Calculated properties

When C18H30CdN4O6S2 [P-1] is calculated with r²SCAN+rVV10 shifted to the HSE06 gap, the energy at which direct absorption first reaches 1 per micrometre is 3.95 eV, the theoretical absorption onset energy minus bandgap is 0.04 eV, the energy at which direct absorption first reaches 10 per micrometre is 4.38 eV, the α_dir(589 nm) is 0.00 per μm and the ideal solar cell efficiency η (thickness L = 0.5 μm, direct absorption) is 0.0 %.